Crystal & Symmetry & Functional & Remark & Barrier to splitting gaseous O2 in RPBE [eV] \\
\hline
GaPdEr (101) & Pnma & RPBE & on (101) & 0.00 \\